DFT results

r²SCAN predicts that an In atom (neighbours O at 2.07, 2.10, 2.13, 2.16 and 2.32 Å; nearest metal Zn at 2.97 Å; 4.09 Å from the defect) at an O vacancy holding two H (charge +1; as one H on metal and a hydroxyl; the missing O was bonded to 1 In, 1 Ga and 1 Zn; nearest metals Ga at 1.7 Å, Zn at 2.0 Å, Zn at 2.9 Å, In at 3.0 Å and In at 3.6 Å) in low-density amorphous InGaZnO4 (5.24 g/cm³) (remark: not checked against measurements; a learned potential made the glass; this method's Ga and In couplings were 30 to 70% too small in two measured radicals; the isotropic part lacks core polarization) has an isotropic hyperfine constant A_iso of ¹¹⁵In of 268 MHz, a principal value of A(¹¹⁵In) with the smallest magnitude of 264 MHz, a ¹¹⁵In HFCC (intermediate-magnitude principal component) of 264 MHz and a principal value of A(¹¹⁵In) with the largest magnitude of 275 MHz.